First-principles data

| Compound | Symmetry | Case | Theory | Result |
|---|---|---|---|---|
| trigonal Mg5O4F2 | P-3m1 | point defect F(O) | the study of a defect (r2SCAN+rVV10, against HSE06's band edges) | formation energy of the defect with the Fermi level at mid-gap, under growth conditions that favour it -0.52 eV |
| tetragonal Ba3Si4S | I4/mcm | - | hybrid DFT (HSE06) | theoretical minimum direct band gap 1.18 eV |
| cubic PtSi2 | Fm-3m | (111)-oriented surface, sites: 2 | RPA, on RPBE's structures | CO adsorption energy E_ads calculated within the random-phase approximation (RPA) 0.18 eV |
| triclinic MoAs2S | P-1 | (001)-oriented surface | DFT (r2SCAN) | WF 4.65 eV |